First-principles data

amorphous InGaZnO4 of low density (4.75 g/cm³), In atom (bonded to 5 O at 2.10 to 2.52 Å), defect-free, quenched sample 1; HSE06 on r²SCAN geometries (remark: such values missed their lab check, which had only other elements; a learned potential made the glass; the sign means little, as η is near 1); quadrupole coupling C_Q of ¹¹⁵In: -134 MHz